DFT results

rhombohedral Sc₃YO₆ (space group R3̄, rhombohedral) was studied in DFT (PBEsol) (remark: without LO-TO splitting), where its highest zone-center phonon equals 665 cm⁻¹.
D022 WNi₃ was studied in DFT (PBEsol), where its density of states within about 0.2 eV of the Fermi level equals 0.677 states/eV per atom, its mean Fermi velocity equals 3.131 10⁵ m/s, its shear modulus (Hill average) equals 113.1 GPa, its Young's modulus (Hill average) equals 298.6 GPa, its elastic constant C11 equals 368.4 GPa and its elastic constant C12 equals 251.7 GPa.
tetragonal La₂Pd₂O₅ (space group P4₂/m, tetragonal) was studied in r2SCAN50+SOC, where its computed smallest direct gap equals 6.659 eV.
Within hybrid DFT (HSE06), hexagonal Co₃Si (space group P6₃/mmc, hexagonal) ([0001] axis strained uniaxially by +2.4%) is found to have a lowest optical phonon at the zone centre (negative if imaginary) of 15.62 cm⁻¹.
Within DFT (PBEsol), Lu2ZrInO (space group P4/mmm) is found to have a density of states within about 0.2 eV of the Fermi level of 0.682 states/eV per atom, a shear modulus (Hill average) of 40.29 GPa, a Young's modulus (Hill average) of 107.7 GPa, an elastic constant C11 of 172.8 GPa, an elastic constant C12 of 71.11 GPa and an elastic constant C13 of 90.25 GPa.
MgZn5Se4Te2 (space group P3m1) was studied in DFT (PBEsol), where its lowest optical phonon at the zone centre (negative if imaginary) equals 24.63 cm⁻¹.
Within HISS, tetragonal VMn₂ (space group I4/mmm, tetragonal) is found to have a volume of 11 Å³ per atom.
InAl2BN4 (space group P-42m) (at 2.5 GPa) was studied in DFT (PBEsol) (remark: without LO-TO splitting), where its highest zone-center phonon equals 740 cm⁻¹.
tetragonal Ag₂ZnGeTe₄ (space group I4̄, tetragonal) was studied in SCAN+rVV10, where its computed smallest direct gap equals 0.194 eV.
hexagonal YPd₂Al (space group P6₃/mmc, hexagonal) was studied in LAK (remark: doubtful: it includes the strain energy of another functional's geometry), where its formation energy equals -0.8 eV per atom.
Within DFT (PBEsol), ZrInGa2 (space group I-4m2) is found to have a bulk modulus of 102 GPa.
Within EV93, ReO3-type ScF₃ is found to have a computed smallest direct gap of 6.958 eV.
CaIrO3-type MgGeO₃ (-1% (100) biaxial strain) was studied in TPSS, where its energy relative to the unstrained cell equals 2.949 meV/atom and its mean in-plane stress, positive in tension equals -4.643 GPa.
BaSnF4 (space group Amm2) (on the lattice of BaGeF4) was studied in hybrid DFT (HSE06), where its computed band gap equals 4.0 eV.
Within hybrid DFT (HSE06), orthorhombic La₂Ir₂Ni (space group Immm, orthorhombic) (remark: doubtful: it includes the strain energy of another functional's geometry) is found to have a formation energy of -0.6 eV per atom.
LaIn3 (space group I4/mmm) was studied in DFT (r2SCAN), where its density of states within about 0.2 eV of the Fermi level equals 0.679 states/eV per atom, its mean Fermi velocity equals 5.929 10⁵ m/s, its Drude plasma energy (mean over directions) equals 5.278 eV, its Drude plasma energy (in the basal plane) equals 5.109 eV, its Drude plasma energy (along c) equals 5.602 eV and its resistivity times mean free path, ρλ (mean over directions) equals 12.35 10⁻¹⁶ Ω m².
Pb3HgSn2Te6 (space group Amm2) was studied in DFT (r2SCAN), where its computed band gap equals 0.0 eV.
Ca6Bi3IBr2 (space group C2/m) was studied in hybrid DFT (HSE06), where its volume equals 34 Å³ per atom.
Within PET-MAD-S 1.6 (machine-learned potential), tetragonal MgGa₂GeN₄ (space group I4̄2m, tetragonal) is found to have a bulk modulus of 175 GPa.
Within DFT-LDA, monoclinic Ba₃SrZn₂As₂Sb₂ (space group Pm, monoclinic) is found to have a volume of 32 Å³ per atom.
Within DFT (PBEsol), trigonal BaLaZn₂Sb₂ (space group P3̄m1, trigonal) (remark: doubtful) is found to have a resistivity times mean free path, ρλ (along c) of 21.77 10⁻¹⁶ Ω m².
RbYO2 (space group P63/mmc) (on the lattice of CsYO2) was studied in HSE06+BSE, where its refractive index at 589 nm with excitons equals 2.017.
Within hybrid DFT (HSE06), rhombohedral CaReF₆ (space group R3̄, rhombohedral) is found to have a computed band gap of 4.1 eV.
monoclinic Pb₂Ge₃ (space group C2/m, monoclinic) was studied in DFT (r2SCAN), where its computed band gap equals 0.0 eV.